## Ga3AlO6 (P-1)
r²SCAN results
net magnetization: 0.0 μB per atom

## CoPt₂ intermetallic (P6₃/mmc, No. 194)
r²SCAN results
E_f: -0.1 eV/atom

## BaZrRuGeO (P4/nmm), (001) surface
r²SCAN results
WF: 2.6 eV

## AgAu₃Bi₂ intermetallic (R3̄m, No. 166), (101̄4) surface
r²SCAN+rVV10 results
surface formation energy: 0.9 J/m²

## Lu₆Zr₂₆C₃₁ (lutetium zirconium carbide) (Pm3̄m, No. 221)
r²SCAN results
crystal density: 7.41 g/cm3
decomposition energy ΔEd (compound minus competing phases): 18 meV atom⁻¹
cohesion energy: 7.40 eV/atom
D(EF): 0.21 per eV per atom

## NiGa₂ intermetallic (Im3̄m, No. 229), (111) surface, no spin
r²SCAN results
surface formation energy: 1.1 J/m²

## SrB2S4 (Cccm), K on Sr's site
r²SCAN, against HSE06's band edges results
donor CTL below the CB minimum: 2.82 eV
acceptor charge transition level referenced to the VBM: 0.65 eV
trap depth of the deepest defect level, relative to the nearest band edge: 0.65 eV

## Cs1 Mg1 Si1 Te3 (P3̄1m, No. 162)
r²SCAN+rVV10 results
mean atomic volume: 36 Å³ per atom